| Compound | Case | Functional | Result |
|---|---|---|---|
| Re_5/ZrN(100) (clean surface) | most stable three-dimensional or standing geometry | r2SCAN+rVV10 | smallest Re-Re separation within the cluster 2.47 Å; shortest adsorbate–N(surface) distance 2.05 Å; sum of the Bader charges of the cluster atoms -1.20 e; net Hirshfeld spin moment of the cluster 0.0 Bohr magnetons; adhesion energy of the cluster to the support, without cluster relaxation energy (positive = attractive) 14.45 eV |
| Re ad-cluster of 6 atoms on Co(0001) | lowest in energy among the flat-lying isomers | RPBE | smallest Re-Re separation within the cluster 2.36 Å; shortest adsorbate–Co(surface) distance 2.40 Å; sum of the Bader charges of the cluster atoms -0.04 e; net Hirshfeld spin moment of the cluster 1.6 Bohr magnetons; adhesion energy of the cluster to the support, without cluster relaxation energy (positive = attractive) 14.25 eV |